First-principles data

formula & symmetry & case & method & remark & result \\
\hline
S3 Se1 Sn2 & - & atomically thin sheet & r2SCAN & - & IP 6.83 eV \\
hexagonal Co3 Ir3 Ru1 & P6$_3$/m & Cu incorporated on the Ru sublattice (CuRu), 1/4 substitution & HSE06 & doubtful & total spin magnetic moment of the cell 35.39 Bohr magnetons \\
LaScPd2 & P4/mmm & (110) surface, 4.8 Å film & r2SCAN & - & ⟨d$_{NN}$⟩ 2.700 Å; slab thickness between the outermost nuclei 2.848 Å; min. internuclear distance 2.588 Å \\
trigonal Co4 Fe1 Ni1 & P3m1 & - & PBEsol & - & lowest ω$_{opt}$(Γ) (< 0 if imaginary) 64.34 cm⁻¹ \\